| compound | system | theory | remark | result |
|---|---|---|---|---|
| MoO2(C2H4)Cl on the (110) surface of molybdenum | - | rev-vdW-DF2 | this method missed its lab check | energy of formation from Mo(s), CH4(g), HCl(g), H2O(g) and H2(g) -2.97 eV |
| O-site vacancy in 1:1 Ga:Zn amorphous oxide (cation atomic ratio) | mean over 5 sites with 1 Ga + 2 Zn around the O site, Fermi level at the conduction band minimum, against ½O2 | DFT-HSE06 | a learned potential made the glass; not checked against measurements | energy of formation for charge state +2 4.55 eV |
| H_i in amorphous InGaZnO4 with a low mass density of 5.53 g/cm³ | mean over sites, Fermi level at the conduction band minimum, against ½H2 | DD-PBE0 | a learned potential made the glass; not checked against measurements | energy of formation for charge state +1 -0.13 eV; formation energy in charge state -1 (hydride configurations only for charge -1) 0.36 eV |
| amorphous indium zinc oxide (In:Zn = 5:1 in atomic ratio) with interstitial oxygen | at a site where it rests at charge 0 as a peroxide ion, with O bonded to In at 2.16 Å, In at 2.24 Å, and O bonded to In at 2.16 Å, In at 2.28 Å, Fermi level at the conduction band minimum, against ½O2 | DFT-r2SCAN | a learned potential made the glass; not checked against measurements, and a related check on crystals missed; one site in one model | energy of formation for charge state 0 0.44 eV |
| atomic Ir adsorbed on Ir(111) precovered with 5.8 O per nm² | 1.03 nm² cell | rev-vdW-DF2 | this method missed its lab check on clean surfaces | formation energy relative to Ir(s) 1.52 eV; weakening of adsorption relative to the clean surface (positive if weaker) -0.31 eV |
| Ru(CH3C(CH2)C(CH2)CH2) adsorbed on Al-terminated RuAl(100) | - | RPBE//rev-vdW-DF2 | the same calculation in rev-vdW-DF2 missed its lab check | E_form (ref. Ru(s), CH4(g), H2(g)) 6.74 eV |
| CoH(PF3)3 on the (0001) surface of cobalt | - | rev-vdW-DF2 | this method missed its lab check; some starts fell apart, so it may be short-lived | energy of formation from Co(s), HF(g), PH3(g) and H2(g) -7.58 eV |
| interstitial H near the interface of nitrided SiO2 on 4H-SiC(11-20) | 3.8 Å into the amorphous SiO2 from interface 2, bonded to 1 N at charge +1, bonded to 1 Si at charge -1, Fermi level at the VBM of 4H-SiC, against H2 molecules | DFT-r2SCAN | one site in one model; not checked against measurements | formation energy for a defect charge of 0 2.31 eV; formation energy for a defect charge of -1 3.06 eV |